formula & system & method & remark & atoms-in-molecules (AIM) charge on neon [e] & maximum displacement d_max of any glass atom [Å] & host strain energy [eV] \\
\hline
vitreous GeSe₂ & one Ne atom, at one cell's bottleneck, in a ring of 10 Ge and 10 Se atoms, centred 2.5 Å from the nearest atom of the undisturbed glass, closest contact Ne to Se 2.78 Å, at the transition state & r²SCAN+rVV10 & a learned potential made the glass & -0.04 & 0.37 & 0.12 \\